Relaxed structures from a DFT study of interstitial H near the interface of pseudomorphic Ge on Si(001)

They can include metastable forms and reference structures, such as a clean host or a free molecule. Learned potentials proposed many of the starting structures, and made any amorphous part.

A periodic cell (Ge120HSi120, net moment 1 μB), relaxed in HSE06:
241
Lattice="12.174 0 0 0 12.174 0 0 0 33.8162" pbc="T T T"
Ge 7.912 0.607 0.7
Ge 11.565 1.824 0.7
Ge 3.043 3.042 0.7
Ge 6.695 4.259 0.7
Ge 10.347 5.477 0.7
Ge 1.825 6.694 0.699
Ge 5.478 7.911 0.7
Ge 9.13 9.128 0.699
Ge 0.608 10.346 0.7
Ge 4.26 11.563 0.699
Ge 0 -0.001 2.165
Ge 3.651 1.216 2.165
Ge 7.303 2.433 2.165
Ge 10.956 3.651 2.165
Ge 2.433 4.869 2.165
Ge 6.086 6.085 2.164
Ge 9.738 7.303 2.165
Ge 1.217 8.521 2.165
Ge 4.869 9.738 2.165
Ge 8.521 10.955 2.165
Ge 1.825 0.609 3.625
Ge 5.477 1.826 3.624
Ge 9.129 3.043 3.624
Ge 0.607 4.261 3.625
Ge 4.26 5.479 3.624
Ge 7.912 6.696 3.624
Ge 11.564 7.914 3.624
Ge 3.042 9.131 3.624
Ge 6.694 10.348 3.624
Ge 10.347 11.565 3.624
Ge 6.085 0.001 5.087
Ge 9.737 1.217 5.086
Ge 1.217 2.436 5.087
Ge 4.867 3.653 5.086
Ge 8.52 4.87 5.086
Ge 12.172 6.088 5.087
Ge 3.652 7.305 5.086
Ge 7.303 8.522 5.086
Ge 10.956 9.74 5.087
Ge 2.434 10.957 5.087
Ge 7.91 0.611 6.548
Ge 11.563 1.826 6.546
Ge 3.042 3.046 6.549
Ge 6.693 4.263 6.546
Ge 10.345 5.481 6.548
Ge 1.826 6.697 6.546
Ge 5.477 7.916 6.548
Ge 9.129 9.133 6.546
Ge 0.608 10.35 6.548
Ge 4.259 11.567 6.548
Ge -0.001 0.003 8.01
Ge 3.651 1.22 8.011
Ge 7.3 2.438 8.009
Ge 10.954 3.653 8.007
Ge 2.434 4.873 8.012
Ge 6.085 6.089 8.01
Ge 9.736 7.308 8.009
Ge 1.219 8.523 8.008
Ge 4.869 9.742 8.011
Ge 8.519 10.959 8.009
Ge 1.825 0.613 9.473
Ge 5.476 1.831 9.473
Ge 9.126 3.05 9.467
Ge 0.605 4.261 9.469
Ge 4.26 5.485 9.474
Ge 7.909 6.704 9.472
Ge 11.566 7.914 9.467
Ge 3.042 9.133 9.472
Ge 6.694 10.352 9.473
Ge 10.345 11.569 9.469
Ge 6.085 0.005 10.935
Ge 9.734 1.224 10.927
Ge 1.217 2.44 10.935
Ge 4.868 3.658 10.935
Ge 8.521 4.878 10.931
Ge 12.167 6.086 10.93
Ge 3.653 7.311 10.939
Ge 7.298 8.527 10.939
Ge 10.957 9.741 10.927
Ge 2.433 10.96 10.934
Ge 7.915 0.613 12.393
Ge 11.559 1.832 12.388
Ge 3.043 3.051 12.399
Ge 6.695 4.274 12.392
Ge 10.343 5.483 12.398
Ge 1.82 6.691 12.386
Ge 5.472 7.928 12.409
Ge 9.135 9.13 12.388
Ge 0.606 10.348 12.391
Ge 4.26 11.566 12.396
Ge 12.163 0.004 13.846
Ge 7.312 2.448 13.848
Ge 1.209 8.513 13.844
Ge 8.527 10.954 13.846
Ge 3.653 1.221 13.856
Ge 10.957 3.656 13.857
Ge 2.435 4.878 13.863
Ge 6.083 6.096 13.863
Ge 9.73 7.308 13.863
Ge 4.862 9.754 13.88
Ge 1.807 0.639 15.302
Ge 5.478 1.862 15.304
Ge 9.131 3.051 15.319
Ge 0.606 4.273 15.319
Ge 4.256 5.502 15.327
Ge 7.903 6.709 15.328
Ge 11.561 7.915 15.315
Ge 3.012 9.142 15.317
Ge 6.707 10.372 15.319
Ge 10.346 11.568 15.315
Ge 6.139 0.057 16.762
Ge 9.751 1.224 16.781
Ge 1.218 2.45 16.785
Ge 4.868 3.67 16.786
Ge 8.52 4.877 16.786
Ge 12.17 6.094 16.787
Ge 3.647 7.329 16.796
Ge 7.287 8.538 16.796
Ge 10.943 9.738 16.782
Ge 2.356 10.971 16.759
H 4.699 10.152 17.135
Si 4.309 11.426 18.089
Si 7.939 0.62 18.203
Si 11.573 1.827 18.191
Si 3.053 3.027 18.188
Si 6.701 4.253 18.192
Si 10.348 5.478 18.192
Si 1.827 6.687 18.192
Si 5.475 7.913 18.216
Si 9.124 9.125 18.193
Si 0.58 10.341 18.205
Si 3.664 1.177 19.512
Si 10.958 3.65 19.544
Si 2.439 4.856 19.543
Si 6.091 6.073 19.545
Si 9.739 7.301 19.547
Si 1.218 8.513 19.547
Si 8.523 10.951 19.548
Si 7.312 2.434 19.55
Si 4.88 9.709 19.61
Si 12.167 12.173 19.551
Si 1.838 0.592 20.888
Si 5.477 1.803 20.887
Si 9.135 3.042 20.908
Si 0.612 4.252 20.901
Si 4.264 5.466 20.901
Si 7.914 6.688 20.905
Si 11.566 7.907 20.905
Si 3.032 9.116 20.927
Si 6.711 10.344 20.93
Si 10.345 11.562 20.909
Si 1.226 2.422 22.25
Si 4.868 3.633 22.25
Si 9.739 1.214 22.264
Si 8.525 4.866 22.265
Si 0.002 6.078 22.26
Si 3.652 7.286 22.268
Si 7.313 8.509 22.271
Si 10.958 9.733 22.262
Si 2.432 10.951 22.268
Si 6.091 12.172 22.269
Si 7.915 0.607 23.624
Si 11.572 1.817 23.613
Si 3.045 3.032 23.614
Si 6.694 4.249 23.611
Si 10.351 5.472 23.62
Si 1.825 6.683 23.622
Si 5.479 7.904 23.619
Si 9.137 9.121 23.624
Si 0.607 10.343 23.622
Si 4.262 11.558 23.619
Si 3.653 1.21 24.976
Si 7.305 2.432 24.978
Si 10.962 3.643 24.972
Si 2.436 4.857 24.975
Si 6.087 6.075 24.972
Si 9.745 7.296 24.98
Si 1.219 8.514 24.975
Si 4.87 9.731 24.975
Si 8.523 10.95 24.976
Si -0.001 12.168 24.977
Si 1.827 0.602 26.333
Si 5.478 1.82 26.332
Si 9.134 3.039 26.331
Si 0.61 4.252 26.333
Si 4.261 5.47 26.331
Si 7.914 6.687 26.329
Si 11.569 7.906 26.335
Si 3.044 9.124 26.332
Si 6.696 10.341 26.331
Si 10.347 11.56 26.333
Si 9.739 1.213 27.689
Si 1.218 2.428 27.691
Si 4.87 3.646 27.689
Si 8.524 4.864 27.689
Si 0.003 6.079 27.69
Si 3.653 7.297 27.687
Si 7.305 8.514 27.687
Si 10.958 9.734 27.689
Si 2.435 10.95 27.689
Si 6.087 12.168 27.688
Si 7.913 0.604 29.045
Si 11.565 1.821 29.046
Si 3.044 3.038 29.046
Si 6.697 4.255 29.044
Si 10.349 5.474 29.046
Si 1.828 6.69 29.046
Si 5.479 7.907 29.044
Si 9.13 9.125 29.044
Si 0.609 10.343 29.046
Si 4.261 11.56 29.045
Si 3.652 1.212 30.402
Si 7.304 2.43 30.402
Si 10.957 3.648 30.402
Si 2.436 4.865 30.403
Si 6.088 6.082 30.401
Si 9.74 7.3 30.402
Si 1.218 8.517 30.402
Si 4.87 9.734 30.401
Si 8.522 10.951 30.401
Si 0 12.169 30.403
Si 1.826 0.605 31.759
Si 5.478 1.823 31.759
Si 9.13 3.04 31.759
Si 0.608 4.258 31.76
Si 4.261 5.475 31.759
Si 7.913 6.692 31.759
Si 11.565 7.91 31.759
Si 3.043 9.127 31.759
Si 6.695 10.344 31.759
Si 10.347 11.561 31.759
Si 9.739 1.214 33.112
Si 1.217 2.432 33.112
Si 4.869 3.649 33.112
Si 8.522 4.867 33.112
Si 0 6.084 33.112
Si 3.652 7.301 33.111
Si 7.304 8.518 33.111
Si 10.956 9.736 33.112
Si 2.435 10.953 33.111
Si 6.087 12.171 33.111

A periodic cell (Ge240HSi240, charge +1), relaxed in HSE06:
481
Lattice="12.174 12.174 0 -12.174 12.174 0 0 0 33.8162" pbc="T T T"
Ge -0.609 1.826 0.701
Ge 3.042 3.044 0.701
Ge -1.827 5.479 0.701
Ge 1.825 6.696 0.701
Ge -6.697 7.913 0.701
Ge 5.478 7.913 0.701
Ge -3.044 9.131 0.701
Ge 9.13 9.13 0.701
Ge 0.608 10.348 0.701
Ge -7.914 11.566 0.701
Ge 4.26 11.566 0.701
Ge -4.262 12.783 0.701
Ge 7.912 12.783 0.701
Ge -0.609 14.001 0.701
Ge 3.043 15.218 0.701
Ge -5.479 16.435 0.701
Ge 6.695 16.435 0.701
Ge -1.827 17.652 0.7
Ge 1.826 18.87 0.701
Ge 0.608 22.522 0.701
Ge -0.002 0 2.165
Ge -1.219 3.652 2.165
Ge 2.433 4.87 2.165
Ge -6.089 6.087 2.165
Ge 6.085 6.087 2.165
Ge -2.437 7.304 2.165
Ge 1.216 8.522 2.165
Ge -7.306 9.739 2.165
Ge 4.868 9.739 2.165
Ge -3.654 10.957 2.165
Ge 8.52 10.956 2.165
Ge -0.001 12.174 2.165
Ge -8.524 13.392 2.164
Ge 3.651 13.392 2.165
Ge -4.871 14.609 2.165
Ge 7.302 14.609 2.165
Ge -1.219 15.827 2.165
Ge 2.433 17.044 2.165
Ge -2.437 19.477 2.164
Ge 1.216 20.696 2.165
Ge 0.607 4.26 3.624
Ge 4.259 5.478 3.624
Ge -4.264 6.696 3.624
Ge -0.611 7.913 3.625
Ge -9.132 9.13 3.625
Ge 3.041 9.131 3.624
Ge -5.481 10.348 3.624
Ge 6.694 10.348 3.624
Ge -1.828 11.566 3.624
Ge 10.346 11.564 3.624
Ge -10.35 12.782 3.624
Ge 1.824 12.783 3.625
Ge -6.699 14.001 3.623
Ge 5.476 14 3.625
Ge -3.045 15.218 3.624
Ge 9.128 15.217 3.624
Ge 0.607 16.435 3.625
Ge 4.259 17.653 3.625
Ge -4.263 18.869 3.624
Ge -0.611 20.085 3.623
Ge 1.214 2.433 5.085
Ge -3.657 4.869 5.084
Ge -0.004 6.086 5.085
Ge 3.649 7.304 5.085
Ge -4.874 8.521 5.085
Ge 7.302 8.521 5.085
Ge -1.221 9.739 5.085
Ge -9.742 10.956 5.085
Ge 2.432 10.957 5.085
Ge -6.092 12.174 5.082
Ge 6.085 12.174 5.085
Ge -2.437 13.391 5.085
Ge 9.736 13.39 5.084
Ge 1.215 14.609 5.085
Ge -7.307 15.826 5.085
Ge 4.867 15.826 5.086
Ge -3.654 17.043 5.085
Ge -0.002 18.261 5.086
Ge 3.649 19.478 5.086
Ge -1.221 21.91 5.083
Ge -0.612 1.824 6.545
Ge 3.041 3.041 6.545
Ge -1.831 5.477 6.544
Ge 1.823 6.695 6.546
Ge -6.699 7.913 6.548
Ge 5.475 7.913 6.545
Ge -3.048 9.131 6.545
Ge 9.127 9.129 6.547
Ge 0.605 10.349 6.545
Ge -7.916 11.564 6.546
Ge 4.258 11.566 6.546
Ge -4.267 12.784 6.542
Ge 7.91 12.783 6.547
Ge -0.611 14.001 6.547
Ge 3.041 15.218 6.547
Ge -5.48 16.434 6.547
Ge 6.692 16.435 6.547
Ge -1.828 17.651 6.547
Ge 1.824 18.869 6.548
Ge 0.604 22.516 6.543
Ge -1.225 3.65 8.005
Ge 2.43 4.867 8.005
Ge 6.085 6.087 8.007
Ge -2.442 7.303 8.004
Ge 1.211 8.522 8.005
Ge -7.309 9.739 8.009
Ge 4.866 9.739 8.006
Ge -3.663 10.958 8.002
Ge 8.519 10.956 8.007
Ge -0.003 12.174 8.008
Ge 12.166 12.166 8.002
Ge -8.525 13.39 8.008
Ge 3.65 13.392 8.007
Ge -4.871 14.608 8.007
Ge 7.301 14.608 8.008
Ge -1.22 15.826 8.01
Ge 2.432 17.043 8.01
Ge 6.083 18.26 8.009
Ge -2.436 19.478 8.008
Ge 1.214 20.695 8.01
Ge 0.602 4.258 9.464
Ge 4.257 5.474 9.465
Ge -4.266 6.695 9.47
Ge -0.617 7.913 9.464
Ge 3.037 9.133 9.465
Ge -5.483 10.348 9.47
Ge 6.691 10.349 9.468
Ge -1.839 11.573 9.46
Ge 10.344 11.563 9.47
Ge -10.354 12.769 9.459
Ge 1.824 12.785 9.469
Ge -6.697 13.998 9.469
Ge 5.474 14.001 9.47
Ge -3.046 15.217 9.471
Ge 9.126 15.216 9.47
Ge 0.606 16.435 9.472
Ge 4.257 17.651 9.472
Ge -4.263 18.868 9.468
Ge -0.612 20.086 9.472
Ge 3.04 21.303 9.472
Ge 1.2 2.419 10.912
Ge -3.658 4.868 10.931
Ge -0.012 6.084 10.923
Ge 3.644 7.302 10.921
Ge -4.878 8.52 10.931
Ge 7.308 8.524 10.927
Ge -1.242 9.742 10.914
Ge -9.742 10.955 10.934
Ge 2.432 10.957 10.929
Ge -6.091 12.173 10.933
Ge 6.084 12.174 10.931
Ge -2.438 13.392 10.934
Ge 9.733 13.388 10.931
Ge 1.215 14.609 10.933
Ge -7.306 15.825 10.928
Ge 4.866 15.825 10.934
Ge -3.653 17.045 10.931
Ge -0.002 18.261 10.934
Ge 3.648 19.476 10.933
Ge -1.219 21.912 10.934
Ge -0.615 1.821 12.392
Ge -1.833 5.477 12.393
Ge 1.816 6.693 12.38
Ge -6.701 7.911 12.395
Ge 5.473 7.912 12.377
Ge -3.054 9.132 12.392
Ge 9.128 9.13 12.397
Ge 0.579 10.369 12.363
Ge -7.914 11.562 12.396
Ge 4.257 11.57 12.394
Ge -4.265 12.783 12.394
Ge 7.908 12.783 12.396
Ge -0.611 14.002 12.396
Ge -9.141 15.184 12.362
Ge 3.04 15.218 12.396
Ge -5.478 16.431 12.394
Ge 6.691 16.435 12.396
Ge -1.828 17.652 12.396
Ge 1.824 18.868 12.396
Ge 0.607 22.519 12.396
Ge 2.394 4.829 13.806
Ge 6.094 6.099 13.844
Ge 1.16 8.53 13.808
Ge 4.882 9.735 13.844
Ge -1.232 3.647 13.852
Ge -2.451 7.302 13.852
Ge -7.307 9.736 13.858
Ge -3.658 10.957 13.857
Ge 8.521 10.957 13.857
Ge -0.005 12.176 13.859
Ge 12.171 12.172 13.856
Ge -8.525 13.388 13.858
Ge 3.65 13.393 13.86
Ge -4.87 14.609 13.859
Ge 7.299 14.608 13.856
Ge -1.217 15.828 13.859
Ge 2.433 17.043 13.859
Ge 6.08 18.26 13.857
Ge -2.435 19.479 13.858
Ge 1.217 20.694 13.858
Ge 4.255 5.386 15.239
Ge 2.984 9.202 15.24
Ge 0.595 4.246 15.313
Ge -4.272 6.696 15.319
Ge -0.63 7.918 15.314
Ge -5.482 10.347 15.319
Ge 6.69 10.362 15.324
Ge -1.832 11.568 15.317
Ge 10.347 11.567 15.321
Ge -10.35 12.778 15.318
Ge 1.823 12.787 15.319
Ge -6.694 13.997 15.318
Ge 5.474 14.007 15.319
Ge -3.041 15.213 15.318
Ge 9.122 15.215 15.32
Ge 0.608 16.435 15.32
Ge 4.257 17.653 15.321
Ge -4.257 18.857 15.324
Ge -0.607 20.085 15.321
Ge 3.042 21.303 15.321
Ge 3.275 7.179 16.502
Ge 1.213 2.428 16.784
Ge -3.67 4.866 16.782
Ge -0.047 6.072 16.769
Ge -4.873 8.523 16.787
Ge 7.389 8.551 16.769
Ge -1.228 9.743 16.784
Ge -9.727 10.959 16.786
Ge 2.426 10.966 16.8
Ge -6.083 12.173 16.788
Ge 6.092 12.187 16.788
Ge -2.434 13.391 16.788
Ge 9.74 13.393 16.786
Ge 1.215 14.611 16.789
Ge -7.305 15.815 16.8
Ge 4.864 15.828 16.788
Ge -3.639 17.038 16.789
Ge 0.005 18.261 16.788
Ge 3.652 19.479 16.788
Ge -1.184 21.924 16.783
H 4.63 7.622 17.384
Si -0.61 1.825 18.195
Si -1.854 5.471 18.197
Si 1.747 6.67 18.234
Si -6.697 7.914 18.193
Si -3.049 9.131 18.193
Si 0.595 10.354 18.191
Si -7.906 11.566 18.193
Si 4.267 11.577 18.187
Si -4.259 12.783 18.192
Si 7.918 12.788 18.197
Si -0.609 14.002 18.193
Si -9.137 15.206 18.191
Si 3.041 15.219 18.193
Si -5.466 16.431 18.186
Si 6.687 16.434 18.195
Si -1.817 17.653 18.196
Si 1.829 18.871 18.195
Si -2.989 21.323 18.208
Si 0.629 22.528 18.198
Si 5.748 8.003 18.393
Si -1.218 3.651 19.547
Si -6.088 6.089 19.547
Si -2.438 7.307 19.546
Si -7.302 9.739 19.547
Si -3.653 10.958 19.548
Si -12.168 12.176 19.548
Si -0.002 12.179 19.55
Si -8.519 13.387 19.549
Si 3.651 13.396 19.549
Si -4.868 14.606 19.549
Si 7.305 14.613 19.549
Si -1.214 15.826 19.549
Si 2.436 17.045 19.548
Si 1.225 20.697 19.549
Si 2.44 4.852 19.552
Si 1.21 8.541 19.553
Si 4.872 9.798 19.602
Si 8.534 10.967 19.552
Si -6.049 18.216 19.602
Si -2.418 19.478 19.552
Si -3.043 3.046 20.908
Si 0.606 4.261 20.91
Si 4.256 5.48 20.919
Si -4.262 6.697 20.907
Si -0.613 7.913 20.91
Si -9.126 9.132 20.908
Si 3.039 9.127 20.919
Si -5.477 10.349 20.906
Si 6.723 10.37 20.937
Si -1.827 11.566 20.906
Si 10.357 11.571 20.913
Si -10.345 12.784 20.908
Si 1.826 12.784 20.906
Si -6.695 14 20.906
Si 5.48 14.004 20.907
Si -3.04 15.218 20.906
Si 0.612 16.436 20.907
Si 4.262 17.654 20.906
Si -4.225 18.869 20.938
Si -0.597 20.089 20.912
Si 1.22 2.435 22.266
Si -3.651 4.872 22.264
Si 0.001 6.089 22.266
Si 3.654 7.306 22.276
Si -4.869 8.524 22.264
Si 7.312 8.525 22.278
Si -1.218 9.742 22.265
Si -9.736 10.957 22.264
Si 2.434 10.962 22.268
Si -6.085 12.174 22.264
Si 6.094 12.193 22.282
Si -2.433 13.392 22.264
Si 9.744 13.397 22.267
Si 1.219 14.61 22.265
Si -7.301 15.823 22.268
Si 4.871 15.829 22.264
Si -3.635 17.034 22.282
Si 0.007 18.26 22.267
Si 3.656 19.48 22.265
Si -1.212 21.915 22.266
Si -0.605 1.829 23.624
Si 3.045 3.045 23.624
Si -1.826 5.48 23.622
Si 1.824 6.696 23.627
Si -6.693 7.915 23.622
Si 5.483 7.915 23.629
Si -3.044 9.131 23.622
Si 0.608 10.348 23.623
Si -7.911 11.567 23.621
Si 4.263 11.567 23.625
Si -4.26 12.784 23.621
Si 7.923 12.792 23.632
Si -0.607 14.001 23.621
Si 3.046 15.219 23.621
Si -5.475 16.436 23.625
Si 6.697 16.437 23.621
Si -1.812 17.652 23.632
Si 1.832 18.871 23.623
Si -3.034 21.308 23.629
Si 0.613 22.524 23.623
Si 0.003 0.002 24.979
Si -1.215 3.655 24.98
Si 2.437 4.87 24.981
Si -6.085 6.089 24.978
Si -2.434 7.306 24.978
Si 1.218 8.524 24.981
Si -7.303 9.74 24.978
Si 4.871 9.742 24.982
Si -3.651 10.958 24.978
Si 8.526 10.96 24.983
Si 0.001 12.176 24.979
Si -8.52 13.391 24.979
Si 3.653 13.394 24.98
Si -4.868 14.608 24.98
Si 7.308 14.616 24.984
Si -1.21 15.823 24.984
Si 2.438 17.044 24.979
Si -6.084 18.261 24.982
Si -2.43 19.479 24.983
Si 1.22 20.697 24.979
Si -3.04 3.048 26.339
Si 0.61 4.263 26.337
Si 4.263 5.479 26.337
Si -4.259 6.697 26.335
Si -0.608 7.914 26.336
Si -9.128 9.132 26.335
Si 3.045 9.132 26.337
Si -5.477 10.349 26.335
Si 6.699 10.35 26.337
Si -1.826 11.566 26.335
Si 10.352 11.568 26.338
Si -10.346 12.784 26.336
Si 1.827 12.784 26.336
Si -6.694 14.001 26.336
Si 5.48 14.002 26.336
Si -3.041 15.218 26.336
Si 0.614 16.435 26.339
Si 4.264 17.653 26.335
Si -4.257 18.871 26.337
Si -0.604 20.089 26.338
Si 1.219 2.436 27.692
Si -3.65 4.873 27.694
Si 0.001 6.089 27.693
Si 3.653 7.306 27.693
Si -4.869 8.523 27.691
Si 7.306 8.523 27.693
Si -1.217 9.741 27.692
Si -9.738 10.957 27.692
Si 2.436 10.958 27.692
Si -6.086 12.174 27.692
Si 6.088 12.176 27.693
Si -2.434 13.392 27.692
Si 9.741 13.394 27.693
Si 1.22 14.609 27.694
Si -7.303 15.827 27.692
Si 4.871 15.827 27.692
Si -3.65 17.044 27.692
Si 0.003 18.261 27.693
Si 3.654 19.479 27.691
Si -1.215 21.915 27.693
Si -0.607 1.828 29.049
Si 3.044 3.045 29.049
Si -1.825 5.481 29.05
Si 1.827 6.697 29.049
Si -6.695 7.914 29.048
Si 5.479 7.914 29.049
Si -3.043 9.131 29.048
Si 9.132 9.132 29.049
Si 0.609 10.349 29.048
Si -7.912 11.566 29.048
Si 4.262 11.566 29.049
Si -4.26 12.783 29.048
Si 7.915 12.784 29.049
Si -0.608 14.001 29.048
Si 3.046 15.218 29.05
Si -5.477 16.436 29.048
Si 6.697 16.436 29.049
Si -1.824 17.653 29.048
Si 1.828 18.871 29.049
Si 0.611 22.523 29.049
Si 0.001 0.001 30.405
Si -1.217 3.654 30.405
Si 2.435 4.87 30.405
Si -6.087 6.088 30.404
Si 6.087 6.088 30.405
Si -2.434 7.306 30.405
Si 1.218 8.523 30.405
Si -7.304 9.74 30.404
Si 4.87 9.74 30.405
Si -3.652 10.957 30.405
Si 8.522 10.957 30.405
Si 0 12.175 30.405
Si -8.521 13.392 30.404
Si 3.653 13.392 30.405
Si -4.869 14.609 30.404
Si 7.305 14.61 30.405
Si -1.217 15.827 30.405
Si 2.436 17.044 30.405
Si -2.434 19.479 30.405
Si 1.218 20.696 30.405
Si -3.043 3.044 31.762
Si 0.609 4.262 31.762
Si 4.261 5.479 31.762
Si -4.261 6.696 31.762
Si -0.608 7.914 31.762
Si -9.13 9.131 31.762
Si 3.044 9.131 31.762
Si -5.478 10.348 31.762
Si 6.696 10.349 31.762
Si -1.826 11.566 31.762
Si 10.348 11.566 31.762
Si -10.348 12.783 31.762
Si 1.826 12.783 31.762
Si -6.696 14.001 31.762
Si 5.479 14.001 31.762
Si -3.043 15.218 31.761
Si 0.609 16.435 31.762
Si 4.261 17.653 31.762
Si -4.261 18.87 31.762
Si -0.608 20.088 31.762
Si 1.217 2.436 33.113
Si -3.653 4.87 33.114
Si -0.001 6.088 33.114
Si 3.652 7.305 33.114
Si -4.87 8.522 33.113
Si 7.304 8.522 33.113
Si -1.218 9.74 33.114
Si -9.74 10.957 33.113
Si 2.434 10.957 33.114
Si -6.088 12.174 33.113
Si 6.087 12.174 33.114
Si -2.435 13.392 33.113
Si 9.739 13.392 33.113
Si 1.217 14.609 33.114
Si -7.305 15.827 33.113
Si 4.869 15.827 33.113
Si -3.653 17.044 33.113
Si 0 18.261 33.113
Si 3.652 19.479 33.113
Si -1.218 21.913 33.113
